Calculated properties

ScRhNiGa (F-43m)
functional: mBEEF
electronic density of states near the Fermi level (within about 0.2 eV): 0.733 states/eV per atom
mean Fermi speed: 3.877 10⁵ m/s

L11 CuPt, +1.5% equibiaxial strain in (11-20)
functional: DFT (PBEsol)
electronic density of states near the Fermi level (within about 0.2 eV): 0.433 states/eV per atom
mean Fermi speed: 7.387 10⁵ m/s
strain energy: 7.371 meV per atom
average of the two in-plane principal stresses (tension taken as positive): 5.745 GPa

HfY2P3 (I4/mmm)
functional: HSE06 hybrid DFT
electronic density of states near the Fermi level (within about 0.2 eV): 0.215 states/eV per atom

Sn2Te (P6_3/mmc)
functional: r2SCAN+SOC
electronic density of states near the Fermi level (within about 0.2 eV): 0.427 states/eV per atom

Ti2ZrScSb2 (I4mm)
functional: HSE06 hybrid DFT
electronic density of states near the Fermi level (within about 0.2 eV): 0.568 states/eV per atom
VRH shear modulus G: 61.00 GPa
E_VRH: 155.3 GPa
C11: 160.2 GPa
C12: 91.72 GPa
C13: 80.25 GPa

PtWTa6 (I4/mmm)
functional: r2SCAN-L
electronic density of states near the Fermi level (within about 0.2 eV): 0.585 states/eV per atom

PtAsO2F6 (Cmmm)
functional: r2SCAN+D3(BJ)
electronic density of states near the Fermi level (within about 0.2 eV): 0.386 states/eV per atom
degree of spin polarisation around EF: -91.42 %
largest single-site spin moment (m_max): 0.348 Bohr magnetons

CaAuZn2Sn (I4mm), on the lattice of CaAuZn2Ge
functional: rMS-RPBEl
electronic density of states near the Fermi level (within about 0.2 eV): 0.369 states/eV per atom

MgAgCa2 (Amm2)
functional: DFT (PBEsol)
electronic density of states near the Fermi level (within about 0.2 eV): 0.723 states/eV per atom
mean Fermi speed: 4.903 10⁵ m/s
VRH shear modulus G: 11.53 GPa
E_VRH: 30.66 GPa
Poisson's ratio (Voigt–Reuss–Hill average): 0.330
longitudinal sound speed in the polycrystalline material: 3.840 km/s

SnAg3Ca2 (R-3m)
functional: HSE06 hybrid DFT
electronic density of states near the Fermi level (within about 0.2 eV): 0.389 states/eV per atom

1T-nickel ditelluride (P-3m1)
functional: DFT (PBEsol)
electronic density of states near the Fermi level (within about 0.2 eV): 0.528 states/eV per atom
mean Fermi speed: 6.025 10⁵ m/s
free-carrier plasma energy in the c direction: 5.150 eV
mean ρ0 × λ over crystal directions: 12.57 10⁻¹⁶ Ω m²
ρλ perpendicular to the c-axis: 12.49 10⁻¹⁶ Ω m²
ρ × λ parallel to the c axis: 12.73 10⁻¹⁶ Ω m²

InIr2Y2 (Immm), -3% equibiaxial strain in (100)
functional: r2SCAN meta-GGA
electronic density of states near the Fermi level (within about 0.2 eV): 0.645 states/eV per atom
strain energy: 21.20 meV per atom
average of the two in-plane principal stresses (tension taken as positive): -5.594 GPa